Simulation summary

Q: What does TASK give for O interstitial near the SiO₂/Si₃N₄ interface (1.4 Å into the amorphous Si3N4 from interface 2, bonded to 2 Si at charge +2, bonded to 2 Si at charge -2) (remark: one site in one model; the glass itself may hold the carrier; its depth differs with its charge; the same calculation in HSE06 missed its lab check)?
A: The transition level above valence band of amorphous Si3N4 (0/-2) is 0.42 eV.